Simulation summary

Within DFT (LDA), MgPb4S4Se (space group C2/m) is found to have a theoretical Eg of 0.37 eV.